Within r2SCAN meta-GGA, V4Mo3Tc (space group Pmmm) is found to have a formation energy of -0.04 eV/atom.